DFT results

| Formula | Symmetry | Theory | Hole effective mass (harmonic mean over directions) [m0] |
|---|---|---|---|
| tetragonal CsKMg2Sb2 | No. 99 | AM05 | 0.480 |